* TbAu2Al2(112) slab (P4/nmm, tetragonal): r²SCAN work function 4.14 eV
* RbAuSn3(100) slab (I4mm, tetragonal): r²SCAN work function 3.57 eV
* SmIr3B2(10-11) slab (P6/mmm, hexagonal): r²SCAN work function 3.99 eV
* Fe12Rh(41-50) slab (R-3, rhombohedral): r²SCAN work function 4.64 eV